Computed values

Nb2VAl3 (No. 12) by PBEsol (remark: doubtful: the cell and its end members may not have kept one structure) → mixing enthalpy with respect to Cmmm VAl and Cmmm NbAl 6.565 meV/atom